Calculated properties

The (110) face of barium selenide Ba₂Se₃ (space group I4₁md, No. 109) (12.8 Å thick film) was studied in DFT (LDA) (remark: doubtful: it includes the strain energy of another functional's geometry), where its surface energy γ equals 0.40 J/m2.
The (10-10) face of Au₅Al intermetallic (space group P-62m, No. 189) (4.3 Å thick film) was studied in DFT (PBEsol), where its surface energy γ equals 1.19 J/m2.
The (010) face of Cd₃HgS₃Se (space group Cm, No. 8) (8.4 Å thick film) was studied in DFT (PBEsol), where its surface energy γ equals 0.31 J/m2.
The (010) face of LuNi intermetallic (space group Pnma, No. 62) (8.0 Å thick film) was studied in DFT (LDA) (remark: doubtful: it includes the strain energy of another functional's geometry), where its surface energy γ equals 1.68 J/m2.
Within DFT (PBEsol), the (100) face of Mg₆CuZn intermetallic (space group I4/mmm, No. 139) (11.0 Å thick film) is found to have a surface energy γ of 0.85 J/m2.
Within SevenNet-0 (machine-learned potential), the (001) surface of Hf6Fe5Ni (space group Immm) (6.6 Å film) is found to have a surface energy γ of 2.33 J/m2.
The (100) face of thallium zinc tin selenide Tl₂ZnSnSe₄ (space group I-42m, No. 121) (4.0 Å thick film) was studied in DFT (r2SCAN), where its surface energy γ equals 0.24 J/m2.
Within optB88-vdW, the (100) surface of HfTaAu (space group P4/nmm) (6.9 Å film) (remark: doubtful: it includes the strain energy of another functional's geometry) is found to have a surface energy γ of 2.35 J/m2.
The (100) surface of Ga7Al3 (space group C2/m) (7.4 Å film) was studied in HSE12s (remark: doubtful: it includes the strain energy of another functional's geometry), where its surface energy γ equals 0.71 J/m2.
Within DFT (r2SCAN), the (110) surface of Ti2MnFe (space group P4/mmm) (8.3 Å film) (remark: doubtful) is found to have a surface energy γ of 2.10 J/m2.
The (110) surface of Ta2Ir2AlSb (space group I-42d) (10.7 Å film) was studied in DFT (r2SCAN), where its surface energy γ equals 2.37 J/m2.
Within PET-OMAD-S (machine-learned potential), the (11-20) surface of Sn2Ge3SeTe4 (space group R3m) (6.5 Å film) (remark: doubtful: the cell's symmetry or starting geometry may have kept it from a lower structure) is found to have a surface energy γ of 0.49 J/m2.
The (11-20) face of cesium hexafluoroiodate(V) (CsIF₆) (space group R-3, No. 148) (8.1 Å thick film) was studied in AM05 (remark: doubtful: it includes the strain energy of another functional's geometry), where its surface energy γ equals 0.14 J/m2.
Within DFT (PBEsol), the (010) face of CaMg₂Cu₂ intermetallic (space group C2/m, No. 12) (8.1 Å thick film) is found to have a surface energy γ of 0.96 J/m2.
Within hybrid DFT (HSE06), the (10-10) face of SrIrZn₂ intermetallic (space group P6₃/mmc, No. 194) (3.7 Å thick film) (remark: doubtful: it includes the strain energy of another functional's geometry) is found to have a surface energy γ of 1.00 J/m2.
The (11-20) face of Sc₂AsS (space group R-3m, No. 166) (3.7 Å thick film) was studied in hybrid DFT (HSE06) (remark: doubtful: it includes the strain energy of another functional's geometry), where its surface energy γ equals 1.11 J/m2.